Simulation summary

Zn<sub>2</sub>OS [I-42d], (101) slab, half a layer of Zn termination above S / DFT-r2SCAN / scalar surface stress ½ Tr f (positive if tensile) 2.0 N/m